Computed values

IrPt₂PdSi₄ (Pm), biaxially strained by -1% in the (001) plane by GGA-PBE => average DOS within approximately ±0.2 eV of the Fermi level 0.246 states/eV per atom, strain energy per atom 2.785 meV/atom, mean in-plane stress σ∥ (positive = tensile) -3.018 GPa
InAgF₂Cl₂ (P4mm), under an applied pressure of 3 GPa by r²SCAN => average DOS within approximately ±0.2 eV of the Fermi level 0.191 states/eV per atom
HfTaO₄ (P4/mmm) by MS2 => average DOS within approximately ±0.2 eV of the Fermi level 0.730 states/eV per atom
CoAl (Cm), +1% biaxial strain in the (010) plane by GGA-PBEsol => average DOS within approximately ±0.2 eV of the Fermi level 0.864 states/eV per atom, spin polarization around the Fermi energy -26.25 %, largest on-site spin moment 0.589 Bohr magnetons, strain energy per atom 2.278 meV/atom, mean in-plane stress σ∥ (positive = tensile) 3.015 GPa